Ga₄Pd₇Y₃ (C2/m) was studied in r2SCAN, where its 4d orbital population per Y atom (occupied states) equals 1.9, its yttrium 4d band centre (filled states only, Fermi level at zero) equals -2.73 eV, its 4d orbital population per Pd atom (occupied states) equals 9.3, its palladium 4d band centre (filled states only, Fermi level at zero) equals -3.43 eV, its 4s orbital population per Ga atom (occupied states) equals 1.2 and its gallium 4s band centre (filled states only, Fermi level at zero) equals -6.95 eV.
Within r2SCAN, Al₂Ag₅ (Immm) is found to have a 4d orbital population per Ag atom (occupied states) of 9.8, a silver 4d band centre (filled states only, Fermi level at zero) of -5.32 eV, a 3p orbital population per Al atom (occupied states) of 2.5 and an aluminum 3p band centre (filled states only, Fermi level at zero) of -3.87 eV.
C12H11I2N2ORh (P-1) was studied in r2SCAN+rVV10, where its 2p orbital population per N atom (occupied states) equals 3.4, its mean energy of the filled nitrogen 2p states measured from the valence band edge equals -5.52 eV, its 1s orbital population per H atom (occupied states) equals 0.6, its mean energy of the filled hydrogen 1s states measured from the valence band edge equals -5.88 eV, its 4d orbital population per Rh atom (occupied states) equals 7.7 and its mean energy of the filled rhodium 4d states measured from the valence band edge equals -2.79 eV.
Within r2SCAN+rVV10, PdCd₂Rb₂Cl₈ (C2/m) is found to have a 4p orbital population per Rb atom (occupied states) of 6.0, a mean energy of the filled rubidium 4p states measured from the valence band edge of -9.14 eV, a 4d orbital population per Cd atom (occupied states) of 10, a mean energy of the filled cadmium 4d states measured from the valence band edge of -7.35 eV, a 4d orbital population per Pd atom (occupied states) of 8.8 and a mean energy of the filled palladium 4d states measured from the valence band edge of -1.46 eV.
HgGeSb₂ (I-42d) was studied in r2SCAN+rVV10, where its 5d orbital population per Hg atom (occupied states) equals 9.9, its mercury 5d band centre (filled states only, Fermi level at zero) equals -7.62 eV, its 4s orbital population per Ge atom (occupied states) equals 1.4, its germanium 4s band centre (filled states only, Fermi level at zero) equals -9.55 eV, its 4p orbital population per Ge atom (occupied states) equals 2.6 and its germanium 4p band centre (filled states only, Fermi level at zero) equals -4.31 eV.
Within r2SCAN, Ni₇Ti₃ (P-1) is found to have a 3d orbital population per Ti atom (occupied states) of 2.9, a titanium 3d band centre (filled states only, Fermi level at zero) of -2.52 eV, a 3d orbital population per Ni atom (occupied states) of 8.8 and a nickel 3d band centre (filled states only, Fermi level at zero) of -2.26 eV.
Within r2SCAN, Fe2NiSi (F-43m) is found to have a 3d orbital population per Fe atom (occupied states) of 6.8, an iron 3d band centre (filled states only, Fermi level at zero) of -2.91 eV, a 3d orbital population per Ni atom (occupied states) of 8.9, a nickel 3d band centre (filled states only, Fermi level at zero) of -2.95 eV, a 3p orbital population per Si atom (occupied states) of 3.3 and a silicon 3p band centre (filled states only, Fermi level at zero) of -5.00 eV.
PdRhNiHf (Pmmm) was studied in r2SCAN, where its 5d orbital population per Hf atom (occupied states) equals 2.9, its hafnium 5d band centre (filled states only, Fermi level at zero) equals -3.09 eV, its 3d orbital population per Ni atom (occupied states) equals 8.8, its nickel 3d band centre (filled states only, Fermi level at zero) equals -1.68 eV, its 4d orbital population per Rh atom (occupied states) equals 8.4 and its rhodium 4d band centre (filled states only, Fermi level at zero) equals -2.62 eV.
Within r2SCAN+rVV10, HoNd₂Tl₃S₆ (C2/m) is found to have a 6s orbital population per Tl atom (occupied states) of 1.9, a mean energy of the filled thallium 6s states measured from the valence band edge of -4.53 eV, a 6p orbital population per Tl atom (occupied states) of 0.9, a 5d orbital population per Nd atom (occupied states) of 1.8, a 5d orbital population per Ho atom (occupied states) of 1.8 and a 3p orbital population per S atom (occupied states) of 4.7.
Pd₂TiMg₃ (Fd-3m) was studied in r2SCAN, where its 3d orbital population per Ti atom (occupied states) equals 3.0, its titanium 3d band centre (filled states only, Fermi level at zero) equals -1.95 eV, its 4d orbital population per Pd atom (occupied states) equals 9.4 and its palladium 4d band centre (filled states only, Fermi level at zero) equals -3.64 eV.
Within r2SCAN, SnZr₃O (Cmcm) is found to have a 2p orbital population per O atom (occupied states) of 4.8 and an oxygen 2p band centre (filled states only, Fermi level at zero) of -7.07 eV.
Within r2SCAN, CuNi₂La₂ (P4/mbm) is found to have a 3d orbital population per Cu atom (occupied states) of 9.7 and a copper 3d band centre (filled states only, Fermi level at zero) of -2.69 eV.